Simulation summary

crystal  case  functional  remark  result
decomposition of surface-bound CH<sub>3</sub>CH<sub>2</sub>I to surface-bound C<sub>2</sub>H<sub>5</sub> and I on Ru(0001) with 2.0 coadsorbed CH<sub>2</sub>CHCHCH<sub>2</sub> per nm²  surface cell area 1.02 nm²  harmonic transition-state theory on r2SCAN+rVV10//rev-vdW-DF2  the same calculation in rev-vdW-DF2 missed its lab check on clean surfaces' barriers; the barrier may be too low, as DFT didn't follow the whole path; any barrier to entering the layer is left out  log10 of the reactive sticking coefficient at 300 °C, neglecting site blocking by the layer 0.0
the reaction H2O* → OH* + H* on Ir(111) precovered with 1.9 hfac per nm²  1.61 nm² cell, hfac: hexafluoroacetylacetonate  harmonic transition-state theory on optB88-vdW//rev-vdW-DF2  the same calculation in rev-vdW-DF2 missed its lab check on clean surfaces' barriers; the layer rearranges into a higher form than its reference, and a lower one may exist; any barrier to entering the layer is left out  log10 of the reactive sticking coefficient at 300 °C, neglecting site blocking by the layer -4.7
reaction Ru(acac)2(CO)2* → Ru(acac)2(CO)* + CO* on Al-terminated RuAl(100) precovered with 11.2 H per nm²  1.61 nm² cell, acac: acetylacetonate  harmonic transition-state theory on r2SCAN+rVV10//rev-vdW-DF2  the same calculation in rev-vdW-DF2 missed its lab check on clean surfaces' barriers; any barrier to entering the layer is left out; may be too fast, as any rise to the separated fragments isn't counted  log10 of the reactive sticking coefficient at 300 °C, neglecting site blocking by the layer 0.0
elementary step (CH<sub>3</sub>)<sub>3</sub>CNH<sub>2</sub>* → CH<sub>3</sub>C(CH<sub>2</sub>)(CH<sub>3</sub>)NH<sub>2</sub>* + H* on Br-covered Mo(110) with 5.3 preadsorbed Br atoms per nm²  surface cell area 1.12 nm²  harmonic transition-state theory on rev-vdW-DF2  this method missed its lab check on clean surfaces' barriers; the layer rearranges into a higher form than its reference, and a lower one may exist; any barrier to entering the layer is left out; may be too fast, as any rise to the separated fragments isn't counted  log10 of the reactive sticking coefficient at 300 °C, neglecting site blocking by the layer -3.3
decomposition of surface-bound N<sub>2</sub>H<sub>4</sub> to surface-bound NH<sub>2</sub>NH and H on Rh(111) with 9.9 coadsorbed CO per nm²  surface cell area 1.01 nm²  harmonic transition-state theory on optB88-vdW//rev-vdW-DF2  the same calculation in rev-vdW-DF2 missed its lab check on clean surfaces' barriers; any barrier to entering the layer is left out  log10 of the reactive sticking coefficient at 300 °C, neglecting site blocking by the layer -0.1
MoCl<sub>5</sub>* → MoCl<sub>4</sub>* + Cl* over Si-terminated tetragonal MoSi<sub>2</sub>(112) in the presence of 3.2 N(CH<sub>3</sub>)<sub>2</sub> per nm²  surface cell area 1.24 nm²  harmonic transition-state theory on RPBE//rev-vdW-DF2  may be too fast, as any rise to the separated fragments isn't counted  log10 of the reactive sticking coefficient at 300 °C, neglecting site blocking by the layer -11.8
reaction Ni(acac)2* → Ni(acac)* + acac* on Ni/Si-terminated NiSi(111) precovered with 3.9 CH3 per nm²  1.54 nm² cell, acac: acetylacetonate  harmonic transition-state theory on r2SCAN+rVV10//rev-vdW-DF2  the same calculation in rev-vdW-DF2 missed its lab check on clean surfaces' barriers; the path may rise further; a lower path may have been missed; any barrier to entering the layer is left out; only an estimate, as no saddle converged; may be too fast, as any rise to the separated fragments isn't counted; DFT didn't follow the whole path  log10 of the reactive sticking coefficient at 300 °C, neglecting site blocking by the layer 0.0
the reaction Co(tmeda)Cl2* → CoCl2* + tmeda* on Si-terminated CoSi2(111) precovered with 8.1 H per nm²  1.49 nm² cell, tmeda: tetramethylethylenediamine  harmonic transition-state theory on r2SCAN+rVV10//rev-vdW-DF2  the same calculation in rev-vdW-DF2 missed its lab check on clean surfaces' barriers; the layer has a lower arrangement that the search missed; may be too fast, as any rise to the separated fragments isn't counted  log10 of the reactive sticking coefficient at 300 °C, neglecting site blocking by the layer 0.0
the reaction RuH2(PF3)4* → RuH2(PF3)3* + PF3* on Ru/Si-terminated CsCl-type RuSi(110)  -  harmonic transition-state theory on rev-vdW-DF2  this method missed its lab check on barriers  reactive sticking coefficient at 300 °C (log10) -0.2
the reaction Ti(N(CH3)2)3(Cp)* → Ti(cyclo[CCHCHCHCH])(N(CH3)2)3* + H* on Si-terminated C54-TiSi2(111) precovered with 7.7 CH3 per nm²  1.82 nm² cell  harmonic transition-state theory on RPBE//rev-vdW-DF2  the barrier may be too high, as the path starts above the reactants' lowest state; the surface itself rearranges; the layer rearranges into a higher form than its reference, and a lower one may exist; may be too fast, as any rise to the separated fragments isn't counted  log10 of the reactive sticking coefficient at 300 °C, neglecting site blocking by the layer -59.8